Q: What does PET-OMat-S (machine-learned potential) give for BaAu₂P₂ in No. 11?
A: The V/N is 21.5 Å3/atom.

Task: estimate the r2SCAN result for Cd₄Se₃Te in No. 166.
Answer: average DOS within approximately ±0.2 eV of the Fermi level 0.146 states/eV per atom

Q: What does MACE-MPA-0+D3(BJ) (machine-learned potential) give for Sc₄S₄TeSe in No. 44?
A: The E_f is -1.46 eV per atom.

Q: What does HSE06 give for PbGeO₄ in No. 30 (at the lattice parameters of SnGeO₄)?
A: The computed direct gap Eg,dir is 2.436 eV.